First-principles data

| crystal | symmetry | theory | result |
|---|---|---|---|
| Cu1 Mg2 Ta1 | I4/mmm, No. 139 | BLYP | electronic density of states near the Fermi level (within about 0.2 eV) 0.608 states/eV per atom |
| N2 Sr1 Ti1 | I-42d, No. 122 | optB88-vdW | elastic modulus C33 89.18 GPa; elastic modulus C44 53.39 GPa; highest Γ-point phonon frequency of the simulation cell 810.2 cm⁻¹; Poisson's ratio (Hill) 0.388; polycrystalline longitudinal sound velocity 5.560 km s⁻¹; S-wave velocity of the polycrystalline material 2.381 km s⁻¹ |